O on Sb's site in BaMg2Sb2 [P-3m1] was studied in r2SCAN+rVV10 with HSE06 band edges, where its trap level E<sub>t</sub> − E<sub>v</sub> (0/1+) equals 0.85 eV, its trap depth E<sub>c</sub> − E<sub>t</sub> (0/1+) equals 0.51 eV, its trap level E<sub>t</sub> − E<sub>v</sub> (1-/0) equals 1.32 eV and its trap depth E<sub>c</sub> − E<sub>t</sub> (1-/0) equals 0.04 eV.